formula & symmetry & case & method & remark & ⁷³Ge A-tensor principal component with the smallest absolute value [MHz] & ⁷³Ge principal hyperfine coupling constant of intermediate magnitude [MHz] & principal component of A(⁷³Ge) with the largest absolute value [MHz] \\
\hline
Ge-I & - & substitutional manganese dopant, at the measured lattice, charge -1, spin 2, about Cs symmetry, nucleus: Ge with 4 Ge at 2.43 to 2.46 Å, 4.01 Å from the atom with the most spin, mean of 2 alike & HSE & the isotropic part lacks core polarization & -3.74 & -3.84 & -4.22 \\
periclase (MgO) & - & germanium substitutional on magnesium, charge +1, spin 1/2, about Oh symmetry, nucleus: Ge with 6 O at 2.07 to 2.11 Å, part of the defect and with the most spin & HSE & this charge is never the stable one; the isotropic part lacks core polarization & -1511 & -1511 & -1511 \\
zinc blende SiGe & - & tantalum substitutional on silicon, an ordered alloy, charge -1, spin 1, about Td symmetry, nucleus: Ge with 3 Si at 2.39 Å and 1 Ta at 2.52 Å, 2.52 Å from the atom with the most spin, mean of 4 alike & HSE & the isotropic part lacks core polarization & 14.4 & 14.4 & 15.5 \\
rutile GeO$_2$ & P4$_2$/mnm & zinc substitutional on germanium, charge +1, spin 3/2, about C2h symmetry, nucleus: Ge with 6 O at 1.82 to 1.93 Å, 1.93 Å from the atom with the most spin, mean of 2 alike & HSE & the isotropic part lacks core polarization & 4.70 & 4.91 & 5.06 \\